When cubic YPtN (F-43m, No. 216) is calculated with HSE06 with spin-orbit coupling, the SOC-included electronic gap at the HSE06 level is 0.00 eV, the E_inv (HSE06, negative for inverted bands) is -3.31 eV and the HSE06 topological band gap is 0.00 eV. We ran HSE06 with spin-orbit coupling on tetragonal YSc3Ge2C (P4/mmm, No. 123) and found that its SOC-included electronic gap at the HSE06 level is 0.00 eV and its E_inv (HSE06, negative for inverted bands) is -0.30 eV. We ran HSE06 with spin-orbit coupling on cubic CsPbH3 (Pm-3m, No. 221) and found that its SOC-included electronic gap at the HSE06 level is 0.28 eV and its HSE06 topological band gap is 0.00 eV. When hexagonal KSrBi (P63/mmc, No. 194) is calculated with HSE06 with spin-orbit coupling, the SOC-included electronic gap at the HSE06 level is 0.00 eV, the E_inv (HSE06, negative for inverted bands) is -0.01 eV and the HSE06 topological band gap is 0.00 eV. We ran HSE06 with spin-orbit coupling on trigonal Bi2Po2Te (P-3m1, No. 164) and found that its SOC-included electronic gap at the HSE06 level is 0.00 eV, its E_inv (HSE06, negative for inverted bands) is -1.04 eV and its HSE06 topological band gap is 0.00 eV. We ran HSE06 with spin-orbit coupling on monoclinic Tl5BiO4 (C2/m, No. 12) and found that its SOC-included electronic gap at the HSE06 level is 0.00 eV and its E_inv (HSE06, negative for inverted bands) is -0.14 eV. We ran HSE06 with spin-orbit coupling on CaAuP (P63/mmc) and found that its SOC-included electronic gap at the HSE06 level is 0.00 eV. We ran HSE06 with spin-orbit coupling on LaAsO3 (Pm-3m) and found that its SOC-included electronic gap at the HSE06 level is 0.00 eV, its E_inv (HSE06, negative for inverted bands) is -1.68 eV and its HSE06 topological band gap is 0.00 eV. When trigonal LaBiI2F (P-3m1, No. 164) is calculated with HSE06 with spin-orbit coupling, the SOC-included electronic gap at the HSE06 level is 0.48 eV and the HSE06 topological band gap is 0.48 eV. We ran HSE06 with spin-orbit coupling on trigonal BiPoI (P-3m1, No. 164) and found that its SOC-included electronic gap at the HSE06 level is 0.00 eV, its E_inv (HSE06, negative for inverted bands) is -0.29 eV and its HSE06 topological band gap is 0.00 eV. When rhombohedral CaTl2Bi2Se2 (R-3m, No. 166) is calculated with HSE06 with spin-orbit coupling, the SOC-included electronic gap at the HSE06 level is 0.00 eV, the E_inv (HSE06, negative for inverted bands) is -0.74 eV and the HSE06 topological band gap is 0.00 eV. We ran HSE06 with spin-orbit coupling on monoclinic BaPbGeI4 (P2/m, No. 10) and found that its SOC-included electronic gap at the HSE06 level is 0.54 eV and its HSE06 topological band gap is 0.54 eV. We ran HSE06 with spin-orbit coupling on tetragonal KAuPo2 (P4/mbm, No. 127) and found that its SOC-included electronic gap at the HSE06 level is 0.00 eV, its E_inv (HSE06, negative for inverted bands) is 0.81 eV and its HSE06 topological band gap is 0.00 eV. When cubic RaPoO3 (Pm-3m, No. 221) is calculated with HSE06 with spin-orbit coupling, the SOC-included electronic gap at the HSE06 level is 0.97 eV, the E_inv (HSE06, negative for inverted bands) is -2.37 eV and the HSE06 topological band gap is 0.97 eV. When tetradymite-type Bi2Te2Se is calculated with HSE06 with spin-orbit coupling, the SOC-included electronic gap at the HSE06 level is 0.30 eV, the E_inv (HSE06, negative for inverted bands) is -0.41 eV and the HSE06 topological band gap is 0.30 eV. We ran HSE06 with spin-orbit coupling on hexagonal CaAgBi (P63mc, No. 186) and found that its SOC-included electronic gap at the HSE06 level is 0.00 eV and its E_inv (HSE06, negative for inverted bands) is -0.09 eV.